PET-MAD-S 1.6+D3(BJ) (machine-learned potential) predicts that a mercury dopant on a zinc site (site 3 of 3) in Zn₃Mg₃S₅Se (P3m1) (site fraction 1/9) has a substitution energy E_sub of 1.54 eV. DFT-PBEsol predicts that a vanadium dopant on a tantalum site in TaTiC₂ (R3̄m) (site fraction 1/7) has a substitution energy E_sub of 0.67 eV. BLYP gives an indium dopant on an aluminum site (next to 8 Al, 2 Ti and 2 W) in Al₆WTi (C2/m) (site fraction 1/18) (remark: doubtful: it includes the strain energy of another functional's geometry) a substitution energy E_sub of 1.38 eV. SevenNet-0 (machine-learned potential) gives a platinum dopant on an iron site in CsCl-type FeCo (site fraction 1/16) a substitution energy E_sub of 0.46 eV. DFT-r2SCAN gives a tin dopant on a germanium site (next to 1 Ge and 3 Si) in ordered Ge₁.₅Si₁.₅C (P3m1) (site fraction 1/12) a substitution energy E_sub of 1.44 eV. MACE-MPA-0 (machine-learned potential) predicts that a gallium dopant on a germanium site (site 1 of 8) in ordered Ge₀.₈Si₀.₂ (Cm) (site fraction 1/24) has a substitution energy E_sub of 0.17 eV. MACE-MPA-0 (machine-learned potential) gives a magnesium dopant on a copper site in AlCuSiSe₄ (C2) (site fraction 1/6) a substitution energy E_sub of -1.54 eV. DFT-r2SCAN predicts that a nitrogen dopant on an oxygen site in rutile-type SiO₂ (site fraction 1/16) has a substitution energy E_sub of 4.64 eV.